DFT results

[HSE12s] Li2PtBr6 (space group P-31m), nanosheet, 3 monolayers: conduction band minimum below the vacuum level = 5.0 eV
[HISS] Sr2ZnPAs (100) surface (space group P21/m), 14.1 Å slab: conduction band minimum below the vacuum level = 2.2 eV
[GGA-PBEsol] MgBiS2Br (100) surface (space group C2/m), 12.6 Å slab: conduction band minimum below the vacuum level = 4.0 eV
[HSE06 hybrid DFT] NaLiTe (010) surface (space group Pnma), 4.6 Å slab: conduction band minimum below the vacuum level = 2.0 eV
[rev-vdW-DF2] pyrite lithium superoxide (001) surface, 9.6 Å slab: conduction band minimum below the vacuum level = 4.9 eV
[rVV10] palladium phosphide sulfide (space group Pbcn), nanosheet, 2 monolayers: conduction band minimum below the vacuum level = 4.9 eV
[PBEsol+D3(BJ)] Sb6S3Se2Te4 (space group Cm), nanosheet, 2 monolayers (remark: doubtful): conduction band minimum below the vacuum level = 4.3 eV
[optPBE-vdW] Al2BAs3 (010) surface (space group Imm2), 11.4 Å slab: conduction band minimum below the vacuum level = 4.2 eV